Calculated properties

Pd3P (Pnma), no spin
functional: r2SCAN
E$_f$: -0.5 eV per atom

HgAs2 (C2/m)
functional: r2SCAN+D4
E$_f$: 0.0 eV per atom

TiTa$_4$N$_5$ (I4/m)
functional: r2SCAN
E$_f$: -1.2 eV per atom

BaAl2O(BO3)2 (R32)
functional: HSE06
E$_f$: -3.0 eV per atom

V3GeC (Cmcm)
functional: r2SCAN
E$_f$: -0.5 eV per atom

Zr$_5$Pb$_3$Ge (P6$_3$/mcm)
functional: r2SCAN
E$_f$: -0.6 eV per atom

YWC$_2$ (Pnma)
functional: r2SCAN
E$_f$: -0.4 eV per atom

SrZrNi2As2 (P63/mmc)
functional: r2SCAN
E$_f$: -0.9 eV per atom